formula, space group, method, calculated E_g [eV]
PbSeTe2Zn2, "P3m1, trigonal", LC-ωPBE, 5.4